Computed values

At the r²SCAN level, zinc blende HgTe (-3% biaxial strain in (110), no Poisson relaxation) shows a strain-induced change in total energy of 19.52 meV/atom and an average in-plane stress (σxx + σyy)/2 (tensile > 0) of -3.122 GPa. At the MACE-MPA-0 (machine-learned potential) level, O₂Si (space group P6₂22, hexagonal) (uniaxial strain ε = +2.4% along [0001]) shows a strain-induced change in total energy of 2.723 meV/atom and a uniaxial normal stress (compression negative) of 2.677 GPa. At the r²SCAN level, MoTaW₅ (space group Fmm2, orthorhombic) (-4.5% biaxial strain in (001), no Poisson relaxation) (remark: doubtful) shows a strain-induced change in total energy of 157.6 meV/atom. According to PBEsol, As₂Ba₃Sb (space group P6̄2m, hexagonal) (-3.6% (101̄0) biaxial strain) has a strain-induced change in total energy of 15.23 meV/atom and an average in-plane stress (σxx + σyy)/2 (tensile > 0) of -1.784 GPa.